DFT results

| Crystal | System | Theory | Remark | Number of unhealed bond breaks in the slab |
|---|---|---|---|---|
| fluorinated monoclinic HfO2(-111), with 18.3 F per nm², after 4.6 exchanges per nm² of O for 2 F | one impact of a neutral 25 eV Ar atom, incident along the normal, on a line that passes 0.85 Å from F 2.1 Å below the top and 1.61 Å from Hf 2.9 Å below the top, slab at 0 K | r2SCAN molecular dynamics | not checked against measurements; one trajectory, not a mean | 0.00 |